compound; case; functional; Ce-N bond length (3 nearest N atoms) [Å]; stretching force constant between cerium and each of its 3 nearest nitrogen atoms [eV/Å²]; Ce–N distance (4th nearest N atom) [Å]; bond-stretching force constant k between Ce and its 4th closest N atom [eV/Å²]
AlN; Ce_Al, net charge +1 e; hybrid DFT (HSE06); 2.13; 11.0; 2.20; 8.0